First-principles data

Q: What does PET-OMat-S (machine-learned potential) give for ZnMg₄SeTe₄ [Imm2]?
A: The bulk modulus is 38 GPa.

Task: estimate the PET-OMat-S (machine-learned potential) result for ZnAlGaSe2Te2 [C2].
Answer: bulk modulus 33 GPa

Q: What does MACE-MPA-0 (machine-learned potential) give for Rh₃GaC [Pm-3m]?
A: The bulk modulus is 208 GPa.

Task: estimate the DFT-LDA result for CaMnCl₆ [R-3].
Answer: bulk modulus 42 GPa